Calculated properties

Experiment gives Er (P63/mmc) a bulk modulus of 41.1 GPa (measurement temperature between 1 and 300 K). hcp Er was studied in AM05, where its incompressibility equals 46 GPa.